DFT results

Calculations on Cs3I12Pb4Rb in Pm with AM05 (remark: doubtful: it includes the strain energy of another functional's geometry) yield an energy of mixing from CsPbI3 and RbPbI3 in the Pnma structure of -0.079 meV/atom.